DFT results

* m-hafnium(IV) oxide, vacant O site, on O bonded to 4 Hf at 2.20 Å on average, magnetization 1 μB per cell at charge +1 and 0 μB per cell at charge 0, not the lowest-energy form at charge +1: DFT-HSE06 generalised configuration coordinate offset ΔQ between the +1 and 0 charge states 2.93 amu^½ Å, peak atomic displacement for the +1/0 charge-state pair 0.10 Å
* amorphous InGaZnO₄ (a-InGaZnO₄), Zn atom (bonded to 4 O; 3.97 Å from the defect) at an O vacancy (charge +2; the missing O was bonded to 2 In and 1 Zn; nearest metals In at 2.2 Å, Ga at 2.4 Å, Zn at 2.7 Å, Ga at 3.0 Å and In at 3.0 Å): DFT-r2SCAN (remark: not checked against measurements; a learned potential made the glass; without the cell's charged background, about 0.2 eV higher per unit of positive charge; with the core hole its sign may differ) initial-state chemical shift of the Zn 1s binding energy from its mean in the defect-free film 0.09 eV, Zn 1s BE shift (initial state only, same atom, defective minus pristine) 0.04 eV
* ordered Hf₀.₅Zr₀.₅O₂ (Cmmm, orthorhombic), interstitial Al atom: r2SCAN with HSE06 band edges + a polaron self-interaction correction (remark: a lower state may be missing; such peaks were too low in GaN) emission peak energy for radiative hole capture in charge state +2 3.43 eV
* reaction Ti(N(CH3)2)2Cl* + Al(CH3)2Cl2* → Ti(N(CH3)2)2(CH3)Cl* + Al(CH3)Cl2* on Al-terminated γ-TiAl(110): harmonic transition-state theory on optB88-vdW//rev-vdW-DF2 (remark: the same calculation in rev-vdW-DF2 missed its lab check on barriers; the program warned about an electronic state; close to its periodic image, so may depend on the cell's size; only an estimate, as no saddle converged) log10 k_fwd (s⁻¹ per site, unit coverages) at 200 °C -3.2, log10 k_fwd (s⁻¹ per site, unit coverages) at 300 °C -1.0, log10 k_fwd (s⁻¹ per site, unit coverages) at 400 °C 0.6, log10 of the reverse rate coefficient in s⁻¹ per surface site at 300 °C, for unit coverages of the reacting species 1.1
* amorphous ternary oxide containing indium and zinc in a mole ratio of 1 to 3, Zn atom (neighbours O at 1.92, 1.95 and 1.99 Å; H at 1.61 Å; nearest metal Zn at 2.50 Å; 1.61 Å from the defect) at an O vacancy holding one H (charge +1; as H on metal; the missing O was bonded to 1 In and 3 Zn; nearest metals Zn at 1.7 Å, In at 2.1 Å, Zn at 2.2 Å, Zn at 2.5 Å and Zn at 3.1 Å): r2SCAN ΔSCF (remark: not checked against measurements; a learned potential made the glass; without the cell's charged background, about 0.2 eV higher per unit of positive charge) XPS chemical shift ΔEb of the Zn 2p level relative to its mean in the defect-free film 0.24 eV
* reaction CoHCl₂(g) + e⁻ → CoHCl⁻(g) + Cl(g): PBE0-D3(BJ)//ωB97X-D3(BJ) (remark: not checked against measurements) thermochemical threshold Eth(0 K) 0.78 eV
* (101) surface of α-cristobalite SiO₂ with 4.9 Q³ silanols/nm², band of the skeletal bend at CH bonded to two C and Hf (the higher in wavenumber of 2 such; 2 modes per cell) at the reacting site after the step O-H* + Hf(MeCp)2Me(OMe) → O-Hf(MeCp)2(OMe)* + CH4, cell area 1.6 nm²: rev-vdW-DF2 (remark: not checked against measurements; the product may have lower forms) IIR per cell (E ⊥ surface) 0.2 km/mol
* an extra Na atom in amorphous In2O3, charge +1, Fermi level at mid-gap, mean over cells' lowest sites: DFT-r2SCAN (remark: not checked against measurements; a learned potential made the glass) dissolution energy relative to bulk Na -2.43 eV, insertion energy relative to an isolated Na atom -3.50 eV